When Ta<sub>2</sub>CuP<sub>3</sub>F<sub>3</sub> (Cm) is calculated with PBE+D3(BJ), the E<sub>form</sub> is -1.03 eV per atom.
When FeBi<sub>2</sub>AlO<sub>6</sub> (R3) is calculated with PBE, the E<sub>form</sub> is -1.51 eV per atom.
When Sc3InAl2N6 (C2) is calculated with PBEsol, the E<sub>form</sub> is -1.38 eV per atom.
When MoNbTa<sub>4</sub>C<sub>2</sub>N<sub>4</sub> (P3m1) is calculated with MACE-MPA-0 (machine-learned potential), the E<sub>form</sub> is -0.70 eV per atom.
We ran PBE on WHf<sub>3</sub>C<sub>4</sub> (R-3m) and found that its E<sub>form</sub> is -0.76 eV per atom.
When AlIn<sub>3</sub>As<sub>4</sub> (R3m) is calculated with r2SCAN (remark: doubtful: it includes the strain energy of another functional's geometry), the E<sub>form</sub> is -0.43 eV per atom.
We ran PET-OMAD-S (machine-learned potential) on SnMgLi (P6<sub>3</sub>/mmc) and found that its E<sub>form</sub> is -0.29 eV per atom.
We ran SCAN on a 2D form of Sn<sub>2</sub>TiS<sub>3</sub>Se<sub>3</sub> (remark: doubtful: it includes the strain energy of another functional's geometry) and found that its E<sub>form</sub> is -0.66 eV per atom.
When Li<sub>6</sub>NBr<sub>3</sub> (C2/m) is calculated with LDA, the E<sub>form</sub> is -1.32 eV per atom.
In the lab, Si3N4 (β, P63) shows a formation enthalpy of -827.8 kJ/mol. We ran revPBE+D3(BJ) on willemite-II Si<sub>3</sub>N<sub>4</sub> (remark: doubtful: it includes the strain energy of another functional's geometry) and found that its E<sub>form</sub> is -1.12 eV per atom.
We ran r2SCAN on SnGe (P-3m1) and found that its E<sub>form</sub> is 0.04 eV per atom.
We ran PBEsol on Ga<sub>2</sub>In<sub>4</sub>N<sub>3</sub>As<sub>3</sub> (Cm) (remark: doubtful: it includes the strain energy of another functional's geometry) and found that its E<sub>form</sub> is 0.00 eV per atom.